DFT results

formula  case  functional  remark  result
tungsten segregated at the Mo(110)∥N-terminated wz-AlN(0001̄) coincidence interface  most stable site, one solute atom per 0.84 nm², matched at 6:5 surface cells, rotated by 19.5°, AlN strained by 1.4% and -0.6%  r²SCAN  an idealized interface, with no sites tried inside the AlN  nearest Mo neighbor distance of the W solute 2.64 angstrom; Bader charge of solute W -0.12 e; μ_Hirshfeld(W solute) 0.00 Bohr magnetons; W solute Voronoi volume 15.5 Å3
reaction Si2H6* → 2 SiH3* on Si-terminated NiSi2(111) precovered with 3.3 acac per nm²  1.54 nm² cell, acac: acetylacetonate  RPBE//rev-vdW-DF2  -  Ea from the adsorbed reactant 2.48 eV; ETS − E(separately adsorbed products) 2.23 eV; transition-state energy relative to the gas-phase reactant 2.44 eV
aqueous cleavage of the Si-O bond of Si(OSi(OH)3)(OH)2-OSi(OH)3 (a cluster model of SiO2) by acid hydrolysis with H3O⁺  3 further explicit waters, etchant at 1 mol/L, associative path  PBE0-D3(BJ)/SMD//B3LYP-D4  this method missed its lab check; the change with temperature is unreliable; probably too high, as the hydronium must stay beside the bond  log10 of the Eyring rate constant per bond (s⁻¹) at 80 °C and 1 M etchant -0.8; log10 of the Eyring rate constant per bond (s⁻¹) at 160 °C and 1 M etchant -0.3
ZnMe2 adsorbed on bare C54-TiSi2(001)  coverage 0.64 per nm², intact  rev-vdW-DF2  not checked against measurements; the thin slab distorts; the surface is metastable, as it has a lower form  adsorption energy E_ads (negative = exothermic) -1.71 eV